Calculated properties

crystal	symmetry	method	K_0 [GPa]
Ni4ScAs2	Cmmm, No. 65	r2SCAN meta-GGA	142
Zn2La4O	I4/mmm, No. 139	r2SCAN+rVV10	60